| compound | system | method | remark | computed change in the gap between the host-like VBM and CBM on doping [eV] |
|---|---|---|---|---|
| cubic SrTiO3 (Pm-3m) doped with Cl on 2.08% of the O sites (1.0×10²¹ cm⁻³) | periodic array of neutral dopants, at the undoped r2SCAN lattice, no spin-orbit coupling | r²SCAN | the same calculation in HSE06 missed its lab check; forms that distort the whole host were lower | 0.110 |
| Sb-substituted diamond (Fd-3m, Sb/(Sb+C) = 1.56%, Sb content 2.8×10²¹ cm⁻³) | periodic array of neutral dopants, at the undoped r2SCAN lattice, no spin-orbit coupling | LAK on r²SCAN geometries | the same calculation in HSE06 missed its lab check | -0.366 |
| InGaZnO4 (R3m) with [Sc_Ga] = 7.7×10²⁰ cm⁻³ (6.25% of all Ga sites) | crystal with Ga and Zn in separate layers, periodic array of neutral dopants, at the undoped r2SCAN lattice, no spin-orbit coupling | TASK on r²SCAN geometries | the same calculation in HSE06 missed its lab check | 0.077 |
| Se-site-doped ZnSe (F-43m) with 6.9×10²⁰ I atoms per cm³ (3.12% of that sublattice) | periodic array of neutral dopants, at the undoped r2SCAN lattice, no spin-orbit coupling | LAK on r²SCAN geometries | the same calculation in HSE06 missed its lab check | 0.025 |
| CdTe (F-43m) with N on 3.12% of the Te sites (4.5×10²⁰ cm⁻³) | periodic array of neutral dopants, at the undoped r2SCAN+rVV10 lattice, no spin-orbit coupling | TASK on r²SCAN geometries | the same calculation in HSE06 missed its lab check | -0.260 |
| Se-site-doped ZnSe (F-43m) with 6.9×10²⁰ Cl atoms per cm³ (3.12% of that sublattice) | periodic array of neutral dopants, at the undoped r2SCAN lattice, no spin-orbit coupling | LAK on r²SCAN geometries | the same calculation in HSE06 missed its lab check | -0.038 |
| 4H-SiC:Tl (P63mc, [Tl] = 1.3×10²¹ cm⁻³, 2.78% of C sites) | periodic array of neutral dopants, site beside 4 Si (hexagonal), at the undoped r2SCAN lattice, site symmetry 3m, no spin-orbit coupling | LAK on r²SCAN geometries | not checked against measurements; another form is close in energy, and other methods may prefer it | 0.143 |
| beta-Ga2O3 (C2/m) containing 1.6×10²¹ lutetium atoms per cubic centimeter in place of 4.17% of its gallium atoms | periodic array of neutral dopants, site beside 6 O, at the undoped r2SCAN lattice, site symmetry m, no spin-orbit coupling | r²SCAN | the same calculation in HSE06 missed its lab check | 0.155 |
| InGaZnO4 (R3m) with Lu on 11.1% of the Ga sites (1.4×10²¹ cm⁻³) | crystal with Ga and Zn in separate layers, periodic array of neutral dopants, at the undoped r2SCAN lattice, no spin-orbit coupling | r²SCAN | the same calculation in HSE06 missed its lab check | 0.103 |
| Ga-site-doped GaP (F-43m) with 3.9×10²⁰ Mg atoms per cm³ (1.56% of that sublattice) | periodic array of neutral dopants, at the undoped r2SCAN lattice, no spin-orbit coupling | LAK on r²SCAN geometries | the same calculation in HSE06 missed its lab check | -0.017 |
| α-Ga2O3:Ta (R-3c) with Ta_Ga on 6.25% of Ga sites, 2.6×10²¹ cm⁻³ | periodic array of neutral dopants, at the undoped r2SCAN lattice, no spin-orbit coupling | HSE06 on r²SCAN geometries | this method missed its lab check; dopant states pin the Fermi level, so the carrier count is an estimate | 0.236 |
| α-Ga2O3:Si (R-3c) with Si_Ga on 3.12% of Ga sites, 1.3×10²¹ cm⁻³ | periodic array of neutral dopants, at the undoped r2SCAN lattice, no spin-orbit coupling | TASK on r²SCAN geometries | the same calculation in HSE06 missed its lab check | -0.078 |